DFT results

Crystal & Symmetry & Case & Theory & Remark & Result \\
\hline
a shorted capacitor of polar (Pca21) HfO2 (001) between W(110) electrodes & - & 10 cation planes thick, bcc W strained to fit the film, abrupt single-domain model, polarization counted from cubic fluorite & TASK on r²SCAN+rVV10 geometries & not checked against measurements & out-of-plane electric field in the film (negative if it opposes the polarization) 2.3 MV/cm \\
bilayer of GaSe-type GaInS2 (S-In-Ga-S from the bottom) on GaSe in AbbA BaaB stacking & - & sites labeled bottom to top, uppercase for anions and lowercase for cations, strained to the same lattice parameter & r²SCAN+rVV10 & not checked against measurements & valence band maximum relative to the vacuum above (at 0.17 of the way from Γ to K) -5.641 eV; share of the valence band maximum on layer 1 from the bottom 84 %; share of the valence band maximum on layer 2 from the bottom 16 %; conduction band minimum relative to the vacuum above (at Γ) -4.076 eV; share of the conduction band minimum on layer 1 from the bottom 6 %; share of the conduction band minimum on layer 2 from the bottom 94 % \\
BiSbTe3 & P2/m & Li substituting for Bi, ordered phase of the alloy & DFT-HSE06 & a further charge may be stable; this method missed its lab check & highest stable charge 0.00 e; lowest stable charge -2 e \\
vacant N site near the boundary between HfO2 and GaN(0001) & - & 6.2 Å into the GaN from interface 2, the N face, (000-1), of GaN against HfO2, total charge +2, reaction: H in the N vacancy → the vacancy + H on a nearby anion & DFT-HSE06 & one path at one site in one model; an end point may not be fully relaxed; a higher saddle may be missing; the path dips below its end; the products have a lower arrangement; not checked against measurements & reverse barrier 0.86 eV \\
TiSi2 & Cmcm & Ni migration by the vacancy mechanism, on Ti's site, paired with a vacancy of Ti, axes a < c < b, rich limits set by the pure elements or spontaneous vacancies, ignoring other compounds & PBEsol on r²SCAN geometries & the same calculation in r2SCAN missed its lab check; diffusion in real samples may be far faster & activation energy of diffusion with equilibrium vacancies (Ti-rich) 6.47 eV; activation energy of diffusion with equilibrium vacancies (Si-rich) 4.45 eV \\
rutile TiO2 with 2 Sc for Ti and 1 O vacancy in 8 formula units & - & lowest arrangement found, (110) film clamped to the lattice of SnO2, space group Cm & r²SCAN+rVV10 & not checked against measurements; for one orientation of the dopants; the film keeps a shear from its dopants' order & strain imposed on the film's plane through the basal lattice constant (positive if tensile) 2.37 %; strain imposed on the film's plane through lattice constant c (positive if tensile) 4.79 % \\
aqueous Ga-P scission with H3PO4 as the etching species (Ga(OH)2(H2O)-PH2 cluster for GaP) & - & with 4 extra explicit water molecules and 1 M etchant, route where the new group first attaches to the metal & r²SCAN-D4/SMD//B3LYP-D4 & this method missed its lab check; the change with temperature is unreliable; the metal has fewer neighbors than in many solids, so may react far more easily than its film; the metal may hold too few waters; ωB97M-V's barriers on metals are below measured ones & log10 of the Eyring rate per bond in s⁻¹ (80 °C, 1 mol/L of etchant) 5.1; log10 of the Eyring rate per bond in s⁻¹ (160 °C, 1 mol/L of etchant) 6.5 \\
SiH3N(CH3)2 adsorbed on Si-terminated NbSi2(10-12) precovered with 9.1 Cl per nm² & - & 1.53 nm² cell & optB88-vdW//rev-vdW-DF2 & the same calculation in rev-vdW-DF2 missed its lab check on clean surfaces; the surface itself rearranges; an adsorbed state may be short-lived; the layer has a lower arrangement that the search missed; the search may have missed a lower arrangement of the layer; may include a further rebuilding of the surface & adsorption energy (negative if bound) -0.63 eV \\
SiGe & F-43m & recoiling Si atom, struck atom bonded to 4 Ge, 144 atoms per cell, 0 K, momentum transfer along [-1 0.15 0.55], 46° off the direction to a bonded atom, Ge lying 4.5 Å downrange at a lateral offset of 1.1 Å & r²SCAN molecular dynamics & - & greatest kinetic energy of any other atom (after a recoil of 51.4 eV) 25.8 eV; greatest kinetic energy of any other atom (after a recoil of 56.3 eV) 29.1 eV; greatest kinetic energy of any other atom (after a recoil of 61.6 eV) 32.4 eV \\
reaction 1/2 [RhCl(CO)2]2(g) + HCHO(g) → Rh(s) + 3 CO(g) + 1/2 H2(g) + HCl(g) & - & - & r²SCAN+rVV10//rev-vdW-DF2 & this method missed its lab check, putting depositions too far uphill & reaction free energy with each gas at 1 bar (200 °C) 0.04 eV; reaction free energy with each gas at 1 bar (300 °C) -0.36 eV \\
calcium monosilicide (CaSi) & Cmcm & Ca vacancy adjacent to C in an interstitial position & DFT-r2SCAN & not checked against measurements; only metastable, as the same atoms are lower as a pair & formation energy relative to that of C's most stable site (extreme Ca-rich limit, where a native defect costs no energy) 4.17 eV; formation energy relative to that of C's most stable site (extreme Si-rich limit, where a native defect costs no energy) 0.73 eV; formation energy relative to that of C's most stable site (chemical potentials midway between their two extremes) 2.02 eV \\
polar orthorhombic (Pca21) Hf0.5Zr0.5O2 with Y on 12.5% of the cation sites and F on 6.25% of the anion sites & - & stress-free, one quasi-random Hf14Zr14Y4O60F4 cell, lowest unconstrained path found for polarization reversal in 32 formula units & HSE06 on r²SCAN+rVV10 geometries & - & theoretical band gap (at the transition state) 5.8 eV \\
H-terminated Ge(111) (one H per top Ge) with 7.2 O per nm² adsorbed & - & 1.25 nm^2 surface supercell & r²SCAN+rVV10 & from a provisional projection & mean ICOHP of the intact back bonds to Ge before the modification (surface Ge bonded to 1 O of the added atoms) -5.29 eV; mean ICOHP of the intact back bonds to Ge after the modification (surface Ge bonded to 1 O of the added atoms) -5.38 eV \\
non-crystalline Ga2O3 & - & O atom (bonded to 3 Ga; 2.92 Å from the defect) at interstitial H (charge -1; as a hydroxyl; nearest metals Ga at 2.4 Å, Ga at 2.6 Å, Ga at 2.8 Å, Ga at 2.8 Å and Ga at 2.9 Å) & HSE06 on r²SCAN geometries & such values missed their lab check; a learned potential made the glass; metals trap two of the electrons & quadrupole coupling C_Q of ¹⁷O 5.10 MHz \\
corundum (alumina) & - & Rh in an interstitial position, charge 0, spin 1/2, about C1 symmetry, nucleus: O with 3 Al at 1.82 to 1.93 Å and 1 Rh at 2.03 Å, 2.03 Å from the atom with the most spin & DFT-HSE06 & - & principal ¹⁷O hyperfine value (smallest in size) -20.8 MHz; principal ¹⁷O hyperfine value (middle in size) -21.7 MHz; principal ¹⁷O hyperfine value (largest in size) -50.7 MHz; core-polarization part of the isotropic ¹⁷O hyperfine coupling 6.78 MHz \\
amorphous InGaZnO4 & - & reaction Ga-O + NH3 → Ga-NH2 + H-O of one molecule with one Ga-O bond, at one 1.84 Å bond picked as typical, with the attacked Ga bonded to 4 O, and the leaving O to 2 Ga and 1 Zn at angles of 115° and 122° to the bond & r²SCAN+rVV10 & a learned potential made the glass; other bonds change too; includes a lasting rearrangement of the glass & zero-point correction to the energy of the molecule beside the bond before it reacts (relative to the free gas and the empty glass) 0.16 eV \\